Simulation summary

| Crystal | Symmetry | Case | Method | Result |
|---|---|---|---|---|
| chromium disilicide (CrSi2) | Fddd | neutral Si-on-Cr antisite, Si-rich limit, 36-atom supercell | r2SCAN meta-GGA | formation energy E_f 4.27 eV |
| ZrTa2C3(001) surface | I4/mmm | 20.3 Å thick | r2SCAN meta-GGA | computed energy band gap 0.00 eV |